DFT results

When cubic RuO₄ (P4̄3n, #218) (at p = 2 GPa) is calculated with r²SCAN+rVV10, the effective mass of electrons is 1.99 mₑ.

When Hf3GeO8 (Cmmm) (at 3 GPa) is calculated with DFT-PBEsol, the effective mass of electrons is 0.74 mₑ.